Zn2RbSb2 [#62] by DFT-r2SCAN => ΔHf -0.31 eV atom⁻¹
Li2GeSe3 [#36] by r2SCAN+rVV10 => shear modulus G 11 GPa, modulus of elasticity in tension 31 GPa